Relaxed structures from a DFT study of B on S's site in Ge4SeS3 (P-1)

They can include metastable forms and reference structures, such as a clean host or a free molecule. Learned potentials proposed many of the starting structures, and made any amorphous part.

A periodic cell (BGe72S53Se18, charge -3), relaxed in r2SCAN+rVV10:
144
Lattice="6.8548 8.5378 -10.6638 6.9353 8.5062 10.6651 10.3842 -8.4173 -10.6642" pbc="T T T"
Ge 17.368 1.17 -19.985
S 15.446 -2.046 -17.514
Se 17.801 0.945 -17.504
Ge 14.578 1.162 -17.293
Ge 14.437 -0.848 -14.647
Ge 16.473 1.668 -14.638
Ge 13.092 4.737 -14.606
Ge 18.858 4.743 -14.602
B 16.491 -0.435 -14.385
Se 13.242 2.212 -14.37
S 15.443 5.137 -14.297
S 21.235 5.144 -14.291
S 11.476 -3.396 -12.232
S 13.738 -0.578 -12.233
S 10.315 2.249 -12.227
S 16.077 2.293 -12.238
S 12.585 5.063 -12.234
S 18.353 5.093 -12.239
Ge 11.378 -0.96 -11.949
Ge 13.728 1.816 -11.87
Ge 10.202 4.666 -11.933
Ge 15.952 4.684 -11.945
Ge 12.516 7.483 -11.879
Ge 18.305 7.499 -11.876
Ge 15.07 -1.61 -9.507
Ge 12.798 -4.485 -9.354
Ge 9.334 -1.668 -9.363
Ge 11.626 1.17 -9.351
Ge 17.387 1.179 -9.44
Ge 13.89 4.018 -9.401
Ge 8.12 4.096 -9.439
Ge 19.665 4.052 -9.397
Ge 10.358 6.798 -9.389
Ge 16.249 6.804 -9.311
Ge 22.075 6.823 -9.183
S 12.689 -2.062 -9.071
S 15.006 0.794 -9.083
S 11.516 3.588 -9.062
S 17.285 3.609 -9.072
S 8.058 6.421 -9.091
S 10.321 9.245 -9.054
S 10.43 -4.909 -9.05
S 9.25 0.758 -9.045
S 13.848 6.426 -9.048
S 19.619 6.451 -9.048
S 16.147 9.241 -9.044
S 21.931 9.254 -9.002
Se 15.567 -2.019 -6.965
S 6.389 0.722 -6.983
S 12.162 0.739 -6.991
S 10.947 6.399 -7
S 16.753 6.4 -6.966
S 7.601 -4.971 -6.941
Se 9.798 -2.058 -6.893
Se 14.382 3.615 -6.913
Se 20.139 3.62 -6.912
Se 8.586 3.653 -6.934
Se 13.199 9.265 -6.912
Se 18.999 9.274 -6.885
Ge 6.545 -1.683 -6.688
Ge 12.294 -1.668 -6.701
Ge 8.757 1.139 -6.678
Ge 14.531 1.088 -6.708
Ge 5.336 4.026 -6.665
Ge 11.076 4.019 -6.692
Ge 16.896 4.002 -6.703
Ge 13.303 6.731 -6.687
Ge 9.897 9.65 -6.679
Ge 15.71 9.645 -6.689
Ge 9.99 -4.659 -6.618
Ge 19.18 6.739 -6.646
Ge 7.135 7.129 -5.324
Ge 8.439 -1.006 -3.913
Ge 14.257 -0.996 -3.922
Ge 5.037 1.871 -3.937
Ge 10.815 1.902 -3.925
Ge 16.601 1.904 -3.933
Ge 7.248 4.66 -3.865
Ge 13.047 4.668 -3.918
Ge 18.866 4.693 -3.929
Ge 9.597 7.57 -3.875
Ge 15.397 7.595 -3.929
Ge 11.869 10.328 -3.923
Ge 17.665 10.34 -3.933
Ge 14.245 13.231 -3.947
Se 5.188 -0.668 -3.711
Se 10.957 -0.619 -3.699
S 7.412 2.202 -3.656
Se 4.024 4.963 -3.708
Se 9.753 5.049 -3.682
Se 15.548 5.06 -3.7
S 12.024 7.926 -3.659
Se 8.643 10.666 -3.714
Se 14.395 10.708 -3.712
S 13.188 2.262 -3.621
S 18.965 2.276 -3.627
S 17.763 7.946 -3.64
S 16.611 13.595 -3.637
Ge 6.602 7.588 -1.721
S 2.309 -0.651 -1.568
S 13.825 -0.589 -1.557
S 4.563 2.161 -1.558
S 10.314 2.228 -1.562
S 16.106 2.24 -1.564
S 6.85 5.08 -1.559
S 12.626 5.085 -1.556
S 9.099 7.874 -1.57
S 14.903 7.901 -1.562
S 13.766 13.513 -1.574
S 8.039 -0.596 -1.549
S 11.491 10.721 -1.548
Ge 2.182 1.769 -1.271
Ge 7.913 1.826 -1.302
Ge 13.726 1.827 -1.269
Ge 12.511 7.521 -1.303
Ge 9.085 10.267 -1.253
Ge 11.375 13.134 -1.266
Ge 4.505 4.608 -1.247
Ge 10.252 4.645 -1.207
Ge 16.051 4.661 -1.21
Ge 14.869 10.326 -1.211
Ge 13.758 15.906 -1.101
Ge 5.839 1.113 1.266
Ge 11.672 1.128 1.298
Ge 8.206 3.95 1.318
Ge 10.47 6.808 1.265
Ge 12.804 9.683 1.332
Ge 14.023 3.953 1.371
S 5.822 3.536 1.609
S 11.621 3.554 1.631
S 8.104 6.362 1.61
S 13.883 6.381 1.623
S 10.419 9.224 1.613
S 12.667 12.098 1.62
S 7.533 9.165 3.632
S 2.97 3.532 3.672
S 8.74 3.516 3.68
Se 10.968 6.404 3.753
Ge 5.327 3.886 3.97
Ge 11.109 3.878 3.992
Ge 7.675 6.779 3.967
Ge 9.89 9.528 3.97
Ge 9.617 7.456 6.725
Se 6.369 7.809 7.003

A periodic cell (BGe72S53Se18, charge -1), relaxed in r2SCAN+rVV10:
144
Lattice="6.8548 8.5378 -10.6638 6.9353 8.5062 10.6651 10.3842 -8.4173 -10.6642" pbc="T T T"
Ge 17.357 1.133 -19.983
Se 17.824 0.845 -17.466
Ge 14.553 1.193 -17.282
Ge 16.561 1.679 -14.555
Ge 13.087 4.734 -14.599
Ge 18.82 4.812 -14.591
Ge 14.411 -0.944 -14.542
Se 14.34 -3.418 -14.364
B 16.435 -0.416 -14.432
Se 13.247 2.203 -14.357
Se 18.968 2.286 -14.382
S 15.45 5.113 -14.296
S 21.204 5.137 -14.298
S 11.457 -3.406 -12.206
S 13.747 -0.599 -12.224
S 10.31 2.244 -12.228
S 16.093 2.272 -12.239
S 12.585 5.063 -12.233
S 18.352 5.105 -12.219
Ge 11.353 -0.98 -11.937
Ge 13.724 1.816 -11.87
Ge 10.199 4.661 -11.941
Ge 15.963 4.694 -11.938
Ge 12.526 7.478 -11.868
Ge 18.305 7.518 -11.867
Ge 8.121 4.093 -9.459
Ge 9.309 -1.655 -9.386
Ge 15.084 -1.644 -9.416
Ge 17.419 1.163 -9.355
Ge 13.896 4.013 -9.389
Ge 19.704 4.04 -9.362
Ge 10.362 6.784 -9.402
Ge 12.817 -4.528 -9.314
Ge 11.629 1.161 -9.34
Ge 16.233 6.813 -9.319
Ge 22.102 6.841 -9.184
S 15.026 0.775 -9.054
S 11.525 3.577 -9.06
S 8.062 6.415 -9.096
S 10.311 9.231 -9.057
S 16.123 9.245 -9.051
S 10.45 -4.963 -8.984
S 12.702 -2.094 -9.048
S 9.245 0.76 -9.048
S 17.316 3.595 -9.049
S 13.843 6.424 -9.048
S 19.675 6.445 -8.984
S 21.927 9.252 -8.986
S 7.556 -4.945 -6.952
S 6.379 0.729 -6.982
S 12.16 0.734 -6.983
S 10.948 6.391 -7.005
S 16.743 6.405 -6.971
Se 9.784 -2.043 -6.911
Se 15.561 -2.032 -6.911
Se 14.383 3.612 -6.903
Se 8.593 3.655 -6.945
Se 13.188 9.269 -6.912
Se 18.98 9.304 -6.888
S 5.158 6.358 -6.785
Ge 6.532 -1.676 -6.691
Ge 12.292 -1.666 -6.69
Ge 8.751 1.138 -6.68
Ge 14.53 1.087 -6.686
Ge 5.391 3.965 -6.659
Ge 11.087 4.009 -6.692
Ge 16.892 4.001 -6.69
Ge 13.303 6.733 -6.683
Ge 9.952 9.584 -6.682
Ge 15.701 9.648 -6.689
Ge 9.93 -4.584 -6.607
Ge 19.125 6.771 -6.618
Ge 7.018 7.171 -5.415
Ge 7.3 4.611 -3.986
Ge 9.645 7.525 -3.987
Ge 14.239 13.223 -3.951
Ge 8.45 -1.019 -3.919
Ge 14.25 -0.991 -3.907
Ge 5.063 1.847 -3.944
Ge 10.827 1.898 -3.928
Ge 16.591 1.897 -3.919
Ge 13.049 4.653 -3.919
Ge 18.773 4.708 -3.914
Ge 15.407 7.576 -3.93
Ge 11.896 10.295 -3.942
Ge 17.667 10.335 -3.932
Se 5.192 -0.671 -3.704
Se 10.963 -0.622 -3.693
S 7.436 2.183 -3.651
Se 9.775 5.021 -3.705
Se 15.546 5.044 -3.689
S 12.046 7.897 -3.653
Se 14.393 10.693 -3.707
S 13.197 2.251 -3.618
S 18.961 2.301 -3.631
S 17.781 7.934 -3.634
S 16.605 13.595 -3.639
S 6.817 5.154 -1.675
S 9.022 7.876 -1.673
S 2.305 -0.642 -1.573
S 4.562 2.194 -1.578
S 10.326 2.218 -1.558
S 12.627 5.068 -1.551
Ge 6.565 7.609 -1.631
S 14.922 7.887 -1.56
S 11.454 10.707 -1.576
S 13.75 13.504 -1.582
S 8.053 -0.62 -1.548
S 13.827 -0.595 -1.539
S 16.106 2.23 -1.545
Ge 2.175 1.782 -1.282
Ge 7.935 1.804 -1.289
Ge 13.723 1.823 -1.261
Ge 12.526 7.496 -1.289
Ge 11.353 13.126 -1.281
Ge 4.505 4.622 -1.222
Ge 10.254 4.634 -1.202
Ge 16.028 4.646 -1.196
Ge 9.07 10.253 -1.237
Ge 14.872 10.313 -1.202
Ge 13.754 15.902 -1.115
Ge 5.832 1.116 1.263
Ge 11.646 1.144 1.287
Ge 8.203 3.951 1.332
Ge 10.461 6.805 1.277
Ge 12.796 9.681 1.33
Ge 13.989 3.976 1.351
S 5.815 3.542 1.608
S 11.592 3.569 1.621
S 8.091 6.366 1.61
S 13.863 6.403 1.612
S 10.409 9.224 1.612
S 12.669 12.102 1.624
S 2.968 3.471 3.703
S 8.726 3.517 3.686
S 7.547 9.167 3.683
Se 10.955 6.412 3.757
Se 9.797 12.053 3.783
Ge 5.331 3.86 3.982
Ge 11.096 3.883 3.988
Ge 7.682 6.768 3.978
Ge 9.917 9.529 3.982
Ge 9.614 7.456 6.723
Se 6.367 7.801 7.007

A periodic cell (BGe72S53Se18, charge +1), relaxed in r2SCAN+rVV10:
144
Lattice="6.8548 8.5378 -10.6638 6.9353 8.5062 10.6651 10.3842 -8.4173 -10.6642" pbc="T T T"
Ge 14.533 1.21 -17.29
Ge 14.729 -1.298 -15.289
Ge 18.734 4.709 -14.615
Ge 13.031 4.798 -14.645
Se 18.761 2.145 -14.364
Se 13.18 2.281 -14.405
Ge 16.23 1.654 -14.335
S 21.141 5.075 -14.343
S 15.408 5.16 -14.347
B 15.727 -0.333 -13.649
S 14.161 -0.367 -12.512
S 11.521 -3.402 -12.319
S 10.268 2.235 -12.267
S 12.564 5.082 -12.264
S 18.306 5.103 -12.252
Ge 11.571 -1.008 -12.158
S 15.957 2.485 -12.15
Ge 10.171 4.662 -11.978
Ge 15.887 4.875 -11.981
Ge 13.65 1.92 -11.9
Ge 12.508 7.498 -11.905
Ge 18.289 7.514 -11.933
Ge 9.339 -1.655 -9.453
Ge 15.103 -1.569 -9.518
Ge 10.504 -7.363 -9.385
Ge 12.838 -4.515 -9.374
Ge 11.642 1.154 -9.36
Ge 17.389 1.171 -9.399
Ge 8.142 3.961 -9.419
Ge 13.9 4.033 -9.415
Ge 19.698 4.025 -9.421
Ge 10.479 6.803 -9.369
Ge 16.24 6.833 -9.351
Ge 22.003 6.879 -9.312
S 10.454 -4.942 -9.07
S 12.751 -2.068 -9.145
S 9.243 0.749 -9.069
S 14.998 0.808 -9.075
S 11.528 3.581 -9.079
S 17.319 3.592 -9.087
S 8.089 6.38 -9.076
S 13.848 6.447 -9.058
S 10.351 9.223 -9.085
S 16.121 9.252 -9.075
S 19.656 6.452 -9.023
S 21.905 9.257 -8.998
S 7.569 -4.94 -7.002
Se 9.831 -2.079 -6.98
S 6.384 0.687 -7.016
S 12.156 0.727 -7.002
S 10.994 6.387 -7.002
S 16.771 6.396 -6.981
Se 8.618 3.581 -6.931
Se 14.392 3.615 -6.933
S 5.35 6.291 -6.854
Se 7.467 9.209 -6.896
Se 13.205 9.289 -6.939
Se 18.976 9.317 -6.933
Ge 12.332 -1.677 -6.76
Ge 9.954 -4.607 -6.694
Ge 6.559 -1.714 -6.733
Ge 8.755 1.046 -6.702
Ge 14.524 1.086 -6.69
Ge 5.39 3.806 -6.679
Ge 11.134 3.976 -6.717
Ge 16.904 3.983 -6.72
Ge 7.757 6.693 -6.706
Ge 13.366 6.766 -6.694
Ge 19.133 6.804 -6.659
Ge 9.971 9.645 -6.717
Ge 15.716 9.659 -6.707
Ge 8.425 -0.988 -3.967
Ge 14.179 -1.045 -3.95
Ge 5.037 1.842 -3.988
Ge 10.822 1.876 -3.976
Ge 16.551 1.893 -3.964
Ge 7.317 4.598 -3.986
Ge 13.068 4.636 -3.961
Ge 18.794 4.642 -4.021
Ge 9.667 7.491 -4.028
Ge 15.442 7.556 -3.991
Ge 17.624 10.366 -3.968
Ge 14.201 13.215 -3.967
Ge 11.812 10.29 -3.943
Se 10.949 -0.648 -3.752
Se 3.993 4.845 -3.781
Se 5.172 -0.672 -3.726
Se 16.7 -0.639 -3.749
S 7.416 2.216 -3.688
S 13.194 2.231 -3.671
S 18.927 2.257 -3.681
Se 9.822 4.977 -3.734
Se 15.582 5.032 -3.737
S 12.015 7.884 -3.661
S 17.833 7.934 -3.742
Se 14.317 10.683 -3.741
S 16.581 13.575 -3.668
S 9.045 7.823 -1.668
S 2.244 -0.655 -1.589
S 8.032 -0.585 -1.593
S 13.813 -0.608 -1.583
S 4.535 2.175 -1.605
S 10.334 2.187 -1.598
S 16.092 2.227 -1.589
S 6.87 4.998 -1.618
S 12.682 5.036 -1.59
S 14.962 7.882 -1.618
S 11.392 10.694 -1.584
S 13.708 13.517 -1.603
Ge 6.732 7.367 -1.495
Ge 2.14 1.77 -1.316
Ge 7.935 1.822 -1.311
Ge 13.705 1.824 -1.312
Ge 12.576 7.455 -1.299
Ge 9.005 10.243 -1.26
Ge 14.84 10.3 -1.264
Ge 11.302 13.119 -1.332
Ge 13.657 15.934 -1.267
Ge 4.5 4.585 -1.25
Ge 10.3 4.596 -1.235
Ge 16.053 4.65 -1.249
Ge 5.875 1.123 1.233
Ge 11.642 1.14 1.233
Ge 10.505 6.785 1.243
Ge 8.236 3.929 1.306
Ge 13.997 3.954 1.3
Ge 12.79 9.619 1.291
S 5.832 3.543 1.566
S 11.604 3.561 1.58
S 8.146 6.343 1.581
S 13.909 6.386 1.556
S 10.406 9.199 1.583
S 12.694 12.051 1.613
S 2.962 3.507 3.644
Se 5.206 6.389 3.626
S 7.546 9.163 3.618
S 8.739 3.522 3.661
Se 10.988 6.402 3.722
Se 9.801 12.047 3.724
Ge 5.34 3.872 3.924
Ge 7.7 6.763 3.929
Ge 9.908 9.513 3.949
Ge 11.113 3.877 3.953
Ge 9.593 7.441 6.709

A periodic cell (BGe72S53Se18, charge +3), relaxed in r2SCAN+rVV10:
144
Lattice="6.8548 8.5378 -10.6638 6.9353 8.5062 10.6651 10.3842 -8.4173 -10.6642" pbc="T T T"
Se 17.798 0.816 -17.579
Ge 14.54 1.16 -17.412
Ge 18.813 4.701 -14.657
Ge 13.093 4.72 -14.641
Ge 16.175 1.601 -14.534
Se 14.518 -3.096 -14.38
Se 18.852 2.142 -14.377
Se 13.227 2.19 -14.369
S 21.205 5.146 -14.371
S 15.471 5.057 -14.339
Ge 15.383 -0.894 -13.485
S 10.302 2.24 -12.265
S 12.589 5.08 -12.267
S 18.378 5.061 -12.279
S 11.509 -3.349 -12.234
S 16.001 2.201 -12.224
Ge 11.27 -0.948 -12.002
S 13.673 -0.416 -11.984
Ge 10.198 4.67 -11.979
Ge 16.003 4.672 -11.993
Ge 13.6 1.99 -11.85
Ge 12.531 7.486 -11.916
Ge 18.337 7.491 -11.915
Ge 14.975 -1.633 -9.475
Ge 10.482 -7.327 -9.414
Ge 9.318 -1.644 -9.398
Ge 8.143 3.995 -9.373
Ge 19.813 3.996 -9.411
Ge 13.851 4.055 -9.418
Ge 16.178 6.838 -9.425
Ge 22.03 6.861 -9.396
Ge 12.815 -4.549 -9.33
Ge 11.606 1.186 -9.329
Ge 10.47 6.793 -9.334
Ge 17.224 1.2 -9.15
S 17.354 3.479 -9.157
S 10.433 -4.909 -9.053
S 12.689 -2.097 -9.054
S 8.075 6.396 -9.079
S 19.637 6.401 -9.108
S 13.802 6.463 -9.062
S 10.328 9.215 -9.06
S 16.106 9.25 -9.1
S 21.889 9.284 -9.103
S 9.239 0.773 -9.025
S 14.974 0.799 -9.006
S 11.489 3.599 -9.039
S 16.772 6.379 -7.076
S 7.555 -4.964 -7.007
Se 15.551 -2.048 -7.009
S 6.401 0.707 -6.968
S 12.15 0.745 -6.969
S 5.201 6.379 -7.025
S 10.968 6.407 -6.961
Se 18.963 9.262 -6.96
Se 9.806 -2.078 -6.925
Se 14.382 3.654 -6.92
Se 13.185 9.298 -6.93
Se 8.625 3.599 -6.84
Ge 9.926 -4.615 -6.682
Ge 6.56 -1.706 -6.675
Ge 12.303 -1.668 -6.659
Ge 5.372 3.996 -6.719
Ge 11.144 4.015 -6.664
Ge 16.878 4.013 -6.7
Ge 7.564 6.722 -6.741
Ge 19.145 6.737 -6.743
Ge 13.339 6.775 -6.678
Ge 9.929 9.611 -6.688
Ge 15.689 9.677 -6.723
Ge 8.768 1.048 -6.643
Ge 14.477 1.143 -6.56
Ge 7.431 4.488 -4.202
Ge 8.489 -1.07 -3.969
Ge 14.203 -0.989 -3.979
Ge 5.066 1.866 -3.993
Ge 10.846 1.873 -3.967
Ge 16.613 1.992 -3.967
Ge 13.089 4.654 -3.967
Ge 15.449 7.569 -4
Ge 17.642 10.342 -3.967
Ge 14.249 13.228 -3.966
Ge 18.858 4.862 -3.927
Ge 11.807 10.354 -3.95
Se 16.734 -0.57 -3.808
Se 15.618 5.044 -3.751
Ge 9.555 7.527 -3.824
Se 14.345 10.701 -3.761
Se 10.989 -0.658 -3.741
Se 5.2 -0.65 -3.748
S 7.456 2.172 -3.653
S 13.22 2.251 -3.678
S 18.986 2.397 -3.691
Se 9.844 5.01 -3.655
S 17.823 7.936 -3.692
S 16.622 13.588 -3.666
S 11.896 7.941 -3.612
S 8.072 -0.659 -1.592
S 2.274 -0.625 -1.605
S 13.85 -0.586 -1.606
S 4.524 2.159 -1.648
S 10.383 2.161 -1.577
S 16.134 2.243 -1.601
S 12.704 5.06 -1.583
S 14.952 7.901 -1.628
S 11.459 10.828 -1.601
S 13.756 13.576 -1.619
S 6.818 4.975 -1.488
Ge 2.13 1.789 -1.35
B 6.281 6.674 -1.386
Ge 11.367 13.237 -1.357
Ge 8.007 1.74 -1.274
Ge 13.742 1.832 -1.309
Ge 4.369 4.514 -1.288
Ge 12.592 7.476 -1.265
S 9.382 8.056 -1.303
Ge 14.858 10.32 -1.283
Ge 9.111 10.498 -1.272
Ge 13.692 15.989 -1.309
Ge 10.349 4.563 -1.173
Ge 16.058 4.654 -1.249
Ge 7.492 7.735 -0.093
Ge 5.836 1.092 1.243
Ge 11.647 1.129 1.226
Ge 8.169 3.82 1.223
Ge 14.007 3.962 1.302
Ge 10.713 6.824 1.306
Ge 12.867 9.652 1.334
S 5.798 3.529 1.567
S 11.609 3.555 1.569
S 8.251 6.342 1.611
S 13.888 6.395 1.61
S 12.706 12.067 1.596
S 10.485 9.223 1.664
S 8.714 3.541 3.592
S 7.57 9.17 3.646
S 2.963 3.476 3.689
Se 10.985 6.386 3.771
Se 9.808 12.064 3.767
Ge 11.1 3.842 3.929
Ge 5.339 3.834 3.954
Ge 10.011 9.547 4.002
Ge 7.6 6.786 4.099
Ge 9.629 7.455 6.715

A periodic cell (BGe72S53Se18, atomic moments summing to 0.6 μB), relaxed in r2SCAN+rVV10:
144
Lattice="6.8548 8.5378 -10.6638 6.9353 8.5062 10.6651 10.3842 -8.4173 -10.6642" pbc="T T T"
Ge 14.535 1.203 -17.294
Ge 14.655 -1.2 -15.303
Ge 18.761 4.706 -14.615
Ge 13.045 4.79 -14.639
Ge 16.248 1.669 -14.394
Se 18.82 2.163 -14.377
Se 13.208 2.274 -14.393
S 21.16 5.09 -14.331
S 15.416 5.173 -14.336
B 15.809 -0.354 -13.734
S 14.217 -0.403 -12.554
S 11.533 -3.401 -12.315
S 10.285 2.23 -12.268
S 12.567 5.079 -12.261
S 18.315 5.11 -12.251
Ge 11.643 -1.004 -12.171
S 15.995 2.467 -12.163
Ge 10.18 4.656 -11.974
Ge 15.901 4.852 -11.97
Ge 13.703 1.873 -11.895
Ge 12.505 7.5 -11.907
Ge 18.294 7.519 -11.921
Ge 15.131 -1.628 -9.455
Ge 10.503 -7.35 -9.379
Ge 12.827 -4.511 -9.364
Ge 9.342 -1.665 -9.431
Ge 11.649 1.141 -9.356
Ge 17.412 1.168 -9.402
Ge 8.142 3.959 -9.422
Ge 13.898 4.022 -9.428
Ge 19.686 4.041 -9.432
Ge 10.481 6.804 -9.375
Ge 16.235 6.835 -9.353
Ge 22.01 6.873 -9.316
S 10.442 -4.935 -9.054
S 12.74 -2.079 -9.125
S 9.251 0.744 -9.063
S 15.024 0.774 -9.085
S 11.526 3.569 -9.081
S 17.313 3.61 -9.088
S 8.091 6.38 -9.088
S 13.838 6.439 -9.078
S 10.356 9.223 -9.079
S 16.132 9.261 -9.081
S 19.655 6.463 -9.045
S 21.912 9.258 -9.007
S 7.561 -4.936 -6.992
Se 9.821 -2.08 -6.961
S 6.386 0.686 -7.015
S 12.17 0.717 -6.999
S 10.994 6.379 -7.014
S 16.733 6.412 -6.996
Se 8.617 3.584 -6.935
Se 14.392 3.606 -6.946
S 5.338 6.295 -6.893
Se 7.457 9.204 -6.893
Se 13.21 9.275 -6.943
Se 18.981 9.301 -6.923
Ge 9.94 -4.611 -6.671
Ge 6.555 -1.715 -6.731
Ge 12.33 -1.69 -6.749
Ge 8.755 1.049 -6.697
Ge 14.542 1.078 -6.712
Ge 5.383 3.827 -6.682
Ge 11.133 3.972 -6.716
Ge 16.899 4.006 -6.729
Ge 7.74 6.68 -6.714
Ge 13.371 6.75 -6.712
Ge 19.128 6.781 -6.661
Ge 9.962 9.635 -6.704
Ge 15.72 9.662 -6.717
Ge 8.429 -0.976 -3.956
Ge 14.202 -1.035 -3.952
Ge 5.03 1.864 -3.975
Ge 10.819 1.886 -3.965
Ge 16.568 1.9 -3.963
Ge 13.062 4.645 -3.956
Ge 18.832 4.637 -4.021
Ge 9.657 7.524 -3.986
Ge 15.449 7.561 -3.987
Ge 17.652 10.358 -3.969
Ge 14.216 13.221 -3.964
Ge 7.283 4.657 -3.938
Ge 11.833 10.303 -3.948
Se 4.016 4.87 -3.794
Se 5.176 -0.665 -3.725
Se 10.955 -0.637 -3.742
S 13.192 2.242 -3.664
S 18.943 2.249 -3.675
S 7.403 2.256 -3.682
Se 9.806 4.999 -3.735
Se 15.577 5.038 -3.74
S 12.026 7.897 -3.676
S 17.843 7.93 -3.741
Se 14.345 10.693 -3.748
S 16.594 13.577 -3.664
S 9.093 7.836 -1.654
S 2.257 -0.657 -1.586
S 8.024 -0.574 -1.588
S 13.818 -0.599 -1.587
S 4.54 2.181 -1.598
S 10.324 2.211 -1.596
S 16.1 2.238 -1.589
S 6.867 5.03 -1.592
S 12.671 5.056 -1.591
S 14.96 7.886 -1.619
S 11.423 10.701 -1.587
S 13.724 13.523 -1.597
Ge 6.706 7.45 -1.436
Ge 2.154 1.771 -1.309
Ge 7.925 1.84 -1.318
Ge 13.713 1.83 -1.308
Ge 4.499 4.614 -1.276
Ge 16.064 4.664 -1.257
Ge 12.565 7.477 -1.318
Ge 9.035 10.241 -1.274
Ge 14.854 10.302 -1.27
Ge 11.324 13.12 -1.322
Ge 10.285 4.624 -1.246
Ge 13.671 15.939 -1.246
Ge 5.874 1.135 1.234
Ge 11.652 1.148 1.245
Ge 10.477 6.804 1.239
Ge 8.211 3.953 1.301
Ge 14.002 3.957 1.31
Ge 12.795 9.618 1.292
S 5.815 3.553 1.587
S 11.61 3.567 1.588
S 8.114 6.366 1.595
S 13.907 6.387 1.562
S 10.408 9.216 1.588
S 12.696 12.047 1.606
S 7.542 9.168 3.641
S 2.954 3.498 3.656
S 8.731 3.527 3.656
Se 5.2 6.386 3.717
Se 10.984 6.405 3.719
Se 9.795 12.051 3.719
Ge 5.33 3.862 3.955
Ge 11.103 3.882 3.954
Ge 7.702 6.771 3.957
Ge 9.905 9.521 3.955
Ge 9.603 7.445 6.71
Se 6.336 7.79 6.936

A periodic cell (BGe72S53Se18, charge +2, atomic moments summing to 0.5 μB), relaxed in r2SCAN+rVV10:
144
Lattice="6.8548 8.5378 -10.6638 6.9353 8.5062 10.6651 10.3842 -8.4173 -10.6642" pbc="T T T"
Se 17.803 0.81 -17.563
Ge 14.543 1.148 -17.399
Ge 16.049 1.537 -14.569
Ge 13.106 4.717 -14.63
Ge 18.832 4.658 -14.644
Se 14.497 -3.098 -14.377
Se 18.881 2.122 -14.373
S 21.223 5.143 -14.354
Se 13.241 2.186 -14.341
S 15.48 5.052 -14.334
Ge 15.38 -0.885 -13.513
S 10.317 2.237 -12.269
S 18.376 5.048 -12.271
S 12.591 5.072 -12.265
S 11.494 -3.349 -12.222
S 15.993 2.161 -12.245
Ge 11.248 -0.942 -11.975
S 13.638 -0.445 -11.981
Ge 16.002 4.63 -11.993
Ge 10.2 4.664 -11.976
Ge 12.528 7.477 -11.913
Ge 18.335 7.473 -11.91
Ge 13.597 1.947 -11.807
Ge 10.492 -7.337 -9.394
Ge 9.329 -1.666 -9.383
Ge 14.987 -1.685 -9.444
Ge 8.161 3.979 -9.379
Ge 13.865 4.035 -9.422
Ge 19.825 3.976 -9.402
Ge 16.189 6.822 -9.425
Ge 22.053 6.841 -9.36
Ge 12.801 -4.53 -9.314
Ge 11.619 1.173 -9.321
Ge 10.474 6.795 -9.33
Ge 17.254 1.178 -9.204
S 17.366 3.471 -9.158
S 8.085 6.386 -9.079
S 13.813 6.444 -9.068
S 19.658 6.384 -9.102
S 16.114 9.235 -9.098
S 21.898 9.27 -9.082
S 10.425 -4.921 -9.038
S 12.656 -2.1 -9.021
S 9.25 0.751 -9.033
S 15.002 0.78 -9.022
S 11.505 3.589 -9.047
S 10.332 9.212 -9.04
S 16.782 6.354 -7.075
S 7.547 -4.982 -6.992
S 6.41 0.696 -6.956
S 12.165 0.736 -6.964
S 5.225 6.363 -6.995
S 10.973 6.389 -6.965
Se 18.97 9.255 -6.956
Se 9.788 -2.077 -6.896
Se 15.548 -2.046 -6.933
Se 8.623 3.599 -6.872
Se 14.391 3.639 -6.922
Se 13.194 9.274 -6.918
Ge 9.922 -4.621 -6.667
Ge 6.558 -1.717 -6.667
Ge 8.779 1.065 -6.654
Ge 5.384 3.978 -6.677
Ge 11.126 3.998 -6.672
Ge 16.889 3.987 -6.706
Ge 7.597 6.704 -6.723
Ge 19.152 6.721 -6.744
Ge 13.344 6.751 -6.685
Ge 9.927 9.608 -6.66
Ge 15.698 9.656 -6.723
Ge 12.291 -1.678 -6.64
Ge 14.504 1.126 -6.594
Ge 8.489 -1.076 -3.969
Ge 14.225 -0.997 -3.978
Ge 5.057 1.871 -3.962
Ge 10.836 1.869 -3.957
Ge 16.611 1.986 -3.955
Ge 13.077 4.65 -3.967
Ge 15.44 7.565 -3.997
Ge 11.805 10.348 -3.953
Ge 17.648 10.327 -3.97
Ge 14.256 13.223 -3.962
Ge 7.334 4.576 -3.938
Ge 18.854 4.86 -3.911
Se 16.754 -0.569 -3.783
Se 15.604 5.039 -3.757
Se 14.36 10.694 -3.758
Se 5.197 -0.651 -3.74
Se 10.988 -0.668 -3.734
S 13.213 2.248 -3.675
S 18.983 2.394 -3.675
Ge 9.51 7.548 -3.717
S 17.81 7.934 -3.683
S 16.629 13.582 -3.664
S 7.441 2.194 -3.64
Se 9.807 5.019 -3.626
S 11.884 7.945 -3.607
S 8.069 -0.674 -1.593
S 2.28 -0.627 -1.599
S 13.847 -0.595 -1.603
S 4.51 2.165 -1.62
S 10.372 2.162 -1.571
S 16.119 2.244 -1.591
S 12.706 5.053 -1.583
S 14.952 7.89 -1.625
S 11.496 10.826 -1.594
S 13.77 13.568 -1.61
S 6.821 4.932 -1.518
B 6.358 6.711 -1.544
Ge 7.989 1.728 -1.285
Ge 2.13 1.79 -1.334
Ge 13.728 1.822 -1.311
Ge 4.436 4.552 -1.259
Ge 16.044 4.659 -1.253
Ge 12.59 7.473 -1.267
Ge 14.869 10.31 -1.28
Ge 9.141 10.504 -1.277
Ge 11.385 13.228 -1.346
Ge 13.702 15.977 -1.287
Ge 10.346 4.569 -1.175
S 9.477 8.063 -1.246
Ge 7.493 7.714 -0.191
Ge 11.654 1.123 1.224
Ge 8.182 3.805 1.234
Ge 5.839 1.091 1.257
Ge 14.014 3.962 1.313
Ge 10.705 6.814 1.311
Ge 12.878 9.652 1.349
S 5.811 3.519 1.6
S 11.618 3.546 1.575
S 8.236 6.334 1.579
S 13.887 6.389 1.62
S 12.715 12.061 1.622
S 10.498 9.217 1.676
S 8.727 3.524 3.6
S 7.579 9.149 3.613
S 2.959 3.47 3.709
Se 10.974 6.377 3.782
Se 9.81 12.048 3.774
Ge 11.113 3.834 3.935
Ge 5.333 3.832 3.991
Ge 10.009 9.532 4.007
Ge 7.609 6.771 4.065
Ge 9.63 7.45 6.719
